Within r²SCAN, BCN (R-3m) is found to have a shear modulus of 93 GPa and a Young's modulus of 224 GPa.

The (0001) surface of In6ReO12 (R-3) was studied in r²SCAN, where its work function equals 4.7 eV.

Within r²SCAN, the monoclinic Rh<sub>4</sub>Fe<sub>3</sub>(11-2) surface (C2/m) is found to have a work function of 4.7 eV.

K4FeTe3 (P21/m) was studied in HSE, where its volume equals 42 Å³/atom.

Nb2VSe9 (P21/m) was studied in r2SCAN+rVV10, where its density equals 6.12 g/cm³, its energy above competing phases equals 14 meV/atom, its cohesive energy equals 4.31 eV/atom and its states at Fermi level equals 0.26 per eV per atom.

Within r²SCAN, monoclinic VHfAlO<sub>6</sub> (P2/c) is found to have a density of 6.57 g/cm³, an energy above competing phases of 49 meV/atom and a cohesive energy of 6.64 eV/atom.

Within r²SCAN, K2Na2VMo3O12 (Fmmm) is found to have a shear modulus of 122 GPa and a Young's modulus of 305 GPa.

Within r2SCAN+DMFT at 600 K with a fixed double counting, paramagnetic, Sr2Fe3RuSi4 (P4/nmm) (double counting: fixed, bands: r2scan, kelvin: 600) is found to have a paramagnet's gap by DMFT of 0.0 eV, a paramagnet's largest lasting local moment along one axis by DMFT of 0.56 μB and a largest instantaneous local moment along one axis by DMFT of 1.80 μB.

Within r2SCAN+U, monoclinic Ni<sub>2</sub>Y<sub>2</sub>O<sub>5</sub> (P2<sub>1</sub>/c) is found to have a largest atomic moment of 1.67 μB, a magnetisation of 0.00 T and a lead of parallel spins over the best other order of -66 meV per magnetic atom.

Ti3VN5 (Cm) was studied in GGA-PBEsol, where its volume equals 10 Å³/atom.

cubic Mn<sub>3</sub>CrNb<sub>12</sub> (Fm-3) was studied in r²SCAN, where its largest atomic moment equals 3.41 μB, its magnetisation equals 0.31 T, its size of the spin polarisation at Fermi level equals 13 % and its lead of parallel spins over the best other order equals 63 meV per magnetic atom.

tetragonal WAlBaNaO<sub>6</sub> (P4/nmm) was studied in r²SCAN, where its shear modulus equals 102 GPa and its Young's modulus equals 257 GPa.

monoclinic CrDyGeO<sub>5</sub> (C2/c) was studied in r²SCAN, where its volume equals 12 Å³/atom.

Within r2SCAN+U, monoclinic Y₃MnO₆ (P2₁/c) is found to have a computed band gap of 3.1 eV.

Within r2SCAN+rVV10, CuTaWO7 (P21) is found to have a volume of 12 Å³/atom.

MgWAg2 (P2/m) was studied in r²SCAN, where its volume equals 17 Å³/atom.

Within r2SCAN+rVV10, orthorhombic Cu<sub>4</sub>ScY<sub>3</sub>Ge<sub>2</sub>Si<sub>2</sub> (Cmc2<sub>1</sub>) is found to have a formation energy of -0.7 eV/atom.

Ge3MoN3 (P-1) (no spin) was studied in r²SCAN, where its formation energy equals -0.2 eV/atom.

tetragonal CrV<sub>3</sub>Zr<sub>4</sub>As<sub>4</sub> (P4/mmm) was studied in r²SCAN, where its magnetic moment equals 0.0 μB/atom.

Within r2SCAN+rVV10, monoclinic Y<sub>6</sub>C<sub>3</sub>N<sub>2</sub> (C2/m) is found to have a largest atomic moment of 0.07 μB, a magnetisation of 0.01 T and a size of the spin polarisation at Fermi level of 60 %.

Li3MnAl3O7 (R3m) was studied in r2SCAN+U, where its formation energy equals -2.8 eV/atom.

monoclinic Si<sub>2</sub>B<sub>11</sub>P (Cm) was studied in r²SCAN, where its formation energy equals -0.2 eV/atom.

Within r2SCAN+U, trigonal Ni<sub>3</sub>Zn<sub>4</sub>Cd<sub>2</sub>Mg<sub>12</sub>O<sub>21</sub> (P-3m1) (remark: the magnetic order is undecided) is found to have a magnetic moment of 0.1 μB/atom.

tetragonal CoBa<sub>2</sub>N (I4/mcm) was studied in r²SCAN, where its largest atomic moment equals 1.34 μB, its magnetisation equals 0.00 T, its size of the spin polarisation at Fermi level equals 0.00 % and its lead of parallel spins over the best other order equals -177 meV per magnetic atom.

monoclinic InAg<sub>3</sub>GeO<sub>5</sub> (Cm) was studied in r²SCAN, where its formation energy equals -1.0 eV/atom.

orthorhombic Ga<sub>5</sub>NiSr<sub>2</sub>Si (Cmcm) was studied in GGA-PBEsol, where its volume equals 20 Å³/atom.

Within r2SCAN+U, monoclinic TiGaO<sub>3</sub> (C2) is found to have a density of 5.35 g/cm³ and an energy above competing phases of 98 meV/atom.

Within r²SCAN, triclinic dibarium ferrite (P1) is found to have a computed band gap of 1.5 eV.

Within derived from G₀W₀@HSE06, monoclinic MoCs<sub>8</sub>As<sub>14</sub>O<sub>4</sub> (C2) (start: HSE06) is found to have a widening of HSE06's gap by G0W0 of 0.75 eV.

monoclinic Zr<sub>2</sub>NiO<sub>5</sub> (C2/c) was studied in r2SCAN+U, where its formation energy equals -3.1 eV/atom.

tetragonal RuRh<sub>2</sub>O<sub>6</sub> (P4<sub>2</sub>/mnm) (double counting: following, bands: pbesol, kelvin: 600) was studied in PBEsol+DMFT at 600 K, paramagnetic, where its paramagnet's gap by DMFT equals 0.0 eV, its paramagnet's largest lasting local moment along one axis by DMFT equals 1.88 μB and its largest instantaneous local moment along one axis by DMFT equals 2.38 μB.

hexagonal vanadium arsenide (P6<sub>3</sub>/mmc) was studied in r2SCAN+rVV10, where its largest atomic moment equals 1.53 μB, its magnetisation equals 0.00 T, its size of the spin polarisation at Fermi level equals 0.00 % and its lead of parallel spins over the best other order equals -94 meV per magnetic atom.